tetragonal Ni3InAl2 (P4/mmm) by DFT-r2SCAN (remark: metallic, and in good metals electrons carry most of the heat) -> electronic contribution to the thermal conductivity at 300 K (Wiedemann–Franz law) 110 W/mK, bulk modulus divided by modulus of rigidity 2.22, longitudinal wave velocity 5.86 km/s, speed of sound (transverse waves) 3.11 km/s, mean acoustic wave velocity 3.47 km/s, Debye temperature (ΘD) 441 K, theoretical minimum κL 1.2 W/mK
triclinic BaCdAs2O7 (P-1) by r2SCAN shifted to the HSE06 gap -> long-wavelength index of refraction 1.79, high-frequency dielectric constant 3.19, index of refraction at 589 nm 1.81, birefringence in the long-wavelength limit 0.016, birefringence Δn at 589 nm 0.017, constringence 46
orthorhombic ScMgZr2 (Pmm2) by DFT-r2SCAN -> real permittivity ε′ at 633 nm -6.0, imaginary part of the dielectric function at 633 nm 18
triclinic C12H10Br4Hg2N4 (P-1) by r2SCAN+rVV10 shifted to the HSE06 gap -> n(589 nm) at 21° from the a axis 1.83, real part of the refractive index at 589 nm with the electric field 43° off the b axis 2.05, refractive index at 589 nm at 45° to the c axis 2.50
tetragonal GdScSi (I4/mmm) by DFT-r2SCAN -> L* 75, color coordinate a* 0.00, b* (CIELAB color) 5, chroma (C*ab) 5
orthorhombic YRhGa (Pnma) by DFT-r2SCAN -> magnitude of the Ga quadrupole coupling constant 23.5 MHz, highest-frequency Ga NQR line 11.8 MHz
rhombohedral KLi2ScI6 (R3) by r2SCAN+rVV10 -> average QTAIM atomic volume of K 21.6 Å^3, average QTAIM atomic volume of Li 4.4 Å^3, average QTAIM atomic volume of Sc 11.5 Å^3, average QTAIM atomic volume of I 51.3 Å^3
orthorhombic GaRhO3 (Cmc2_1) by DFT-HSE06 -> computed band-gap energy 3.28 eV
NaAgMoBr6 (P-31c) by r2SCAN+U+rVV10 -> Mo–Br nearest-neighbor distance 2.57 Å, Ag–Br nearest-neighbor distance 2.85 Å, Na–Br nearest-neighbor distance 2.86 Å
CoMn7(PO4)12 (P1) by r2SCAN+U -> computed band-gap energy 0.00 eV
tetragonal La3Al2 (P4/mbm) by DFT-r2SCAN -> L* 80, color coordinate a* 1, b* (CIELAB color) 0.00, chroma (C*ab) 1
tetragonal Pt3Si (P4/mbm) by DFT-r2SCAN -> Pt 5d contribution to N(EF) in states per eV per Pt atom 0.19, Si 3p contribution to N(EF) in states per eV per Si atom 0.045